Calculated properties

nickel monoaluminide [Pm-3m], Mn_Al–O_Ni pair with O off-center, isostructural with CsCl, 108 sites per supercell, pair at 2.11 Å with a nominal site separation of 2.48 Å, coordination shells sharing 3 host atoms, 3 aluminum and 1 nickel atoms around the oxygen | r2SCAN | d_min(O-Al): 1.91 Å | off-center displacement of O: 1.20 Å
Ge [Fd-3m], ordered alloy with C on 1 of 16 Ge sites, neutral Ge15C cell of symmetry F-43m, in shear on (111) along [11-2], other stresses relaxed | r2SCAN | energy increase ΔE relative to the unsheared crystal at 1.4% shear strain: 0.6 meV atom⁻¹ | energy increase ΔE relative to the unsheared crystal at 3.5% shear strain: 3.7 meV atom⁻¹ | energy increase ΔE relative to the unsheared crystal at 7% shear strain: 14.2 meV atom⁻¹ | energy increase ΔE relative to the unsheared crystal at 10.5% shear strain: 30.8 meV atom⁻¹ | energy increase ΔE relative to the unsheared crystal at 14% shear strain: 52.4 meV atom⁻¹ | energy increase ΔE relative to the unsheared crystal at 17.5% shear strain: 77.7 meV atom⁻¹
Ir [Fm-3m], dissolved Be | RPBE on r2SCAN geometries (remark: the same calculation in r2SCAN missed its lab check on differences between solutes) | Q_vac (equilibrium, from the most stable site): 3.19 eV
rhombohedral BaTiO3 [R3m], Sn on Ba's site | r2SCAN with HSE06 band edges (remark: such peaks were too low in GaN) | vertical emission energy for radiative electron capture by the +2 state: 0.81 eV
a free-standing (100) film of 6 cation layers cut from polar orthorhombic (Pca21) ZrO2, polar axis c, 1×2 cell, bare, doped with 1 Al for Zr and 1 F for O per 51 Å² cell, dopants in the middle layers | r2SCAN+rVV10 (remark: not checked against measurements; the doped film is only metastable) | energy of solution per Al ion, corundum and HF taken up, monoclinic ZrO2 and H2O given off: -0.111 eV per Al | absolute change in vacuum-level offset upon doping: 0.05 eV
diamond (carbon), Be–Ge complex (Be(C)–Ge(C)), charge -1, spin 1/2, about C3v symmetry, nucleus: C with 3 C at 1.51 to 1.53 Å and 1 Be at 1.61 Å, 2.52 Å from the atom with the most spin, mean of 3 alike | r2SCAN on HSE06 geometries (remark: in a test radical the isotropic part was over 25% off the all-electron value) | isotropic HFCC for ¹³C: 25.3 MHz | ¹³C anisotropic hyperfine parameter b (A∥ = a + 2b): 8.73 MHz
elementary step CH3CCHCCH* + * → CH3CCHC* + CH* on Al-terminated Ni2Al3(10-11) | rev-vdW-DF2 (remark: not checked against measurements) | ΔE_r (each adsorbed species calculated separately): -0.90 eV
zinc-blende indium phosphide, B–H complex (B(In)–H(i)), charge +1, C3v symmetry, local vibrational mode: the 4th highest of 10 | r2SCAN | kinetic energy distribution (KED) fraction for the B atom in the defect: 0.79 | fraction of the mode's kinetic energy on a P atom 1.97 Å from the defect's B atom (largest fraction among 3 such atoms): 0.07 | fraction of the mode's kinetic energy on a P atom 1.97 Å from the defect's B atom (2nd largest fraction among 3 such atoms): 0.07 | mode KE fraction on one P at 1.97 Å from defect B (3rd highest of 3 values): 0.07 | angle of the mode eigenvector to a ⟨111⟩ axis at the defect's boron atom: 0 degrees
monolayer of MoS2, then modified (S replaced by 2 O: 2.9 per nm²), recoil ejection of MoO from the surface, 9.188 eV kick of the MoO group as a whole away from the surface along its normal, attached through 1 Mo-S and 3 Mo-O bonds, Mo 1.53 Å below the topmost atom, 1.40 nm² cell at 0 K, one trajectory | r2SCAN molecular dynamics | increase in potential energy at t = 14.53 fs: 1.48 eV | increase in potential energy at t = 29.45 fs: 3.14 eV | increase in potential energy at t = 46.9 fs: 4.60 eV | increase in potential energy at t = 67.9 fs: 5.13 eV | increase in potential energy at t = 91.9 fs: 5.94 eV | increase in potential energy at t = 118.9 fs: 5.73 eV
adsorbed AlH2(CH3) splitting into adsorbed AlH2 and CH3 on the η2-CuAl(001) slab (Al/Cu-terminated, axes b < c < a) | r2SCAN+rVV10//rev-vdW-DF2 (remark: this method puts whole depositions too far uphill) | ΔE_r (each adsorbed species calculated separately): 0.24 eV
amorphous indium gallium zinc oxide with an atomic ratio of In:Ga:Zn = 1:1:4, O atom (bonded to 1 Ga and 2 Zn; 3.17 Å from the defect) at an O vacancy holding one H (charge -1; as H on metal; the missing O was bonded to 2 Ga and 2 Zn; nearest metals Zn at 1.3 Å, Ga at 1.9 Å, Ga at 2.4 Å, Zn at 2.5 Å and Zn at 2.9 Å) | r2SCAN (remark: such values missed their lab check; a learned potential made the glass; metals trap two of the electrons, and in HSE06 such forms are almost never as stable as charge +1) | ¹⁷O QCC (C_Q): 5.49 MHz | asymmetry parameter η of the electric field gradient tensor: 0.39
wurtzite GaN [P63mc], Li on Ga's site next to Sn on Ga's site, charge 0, spin 1/2, about C1 symmetry, nucleus: Ga with 4 N at 1.94 to 1.95 Å, 3.51 Å from the atom with the most spin | DD-PBE0 on HSE06 geometries (remark: the isotropic part lacks core polarization) | isotropic hyperfine parameter a(⁶⁹Ga): -11.0 MHz | dipolar hyperfine coupling T(⁶⁹Ga) (A∥ = A_iso + 2T): 0.47 MHz